According to r²SCAN+rVV10, monoclinic HLiO4S(011) surface (P21/c) (outermost layer HO, subsurface O, from the bulk band edges) has an EA of 1.29 eV.